{"formula": "YIr2O6", "sg": "P-31m", "case": "(11-20) surface, 5.2 Å film", "xc": "GGA-PBEsol", "remark": "not the ground state", "density of states within about 0.2 eV of the Fermi level [states/eV per atom]": 0.640, "spin polarisation near the Fermi level [%]": 5.95, "largest spin moment on one atom [μB]": 0.139}
{"formula": "Nb3Al2C", "sg": "P4132", "case": "(001) surface, 8.8 Å film", "xc": "r²SCAN", "surface energy [J/m2]": 2.77}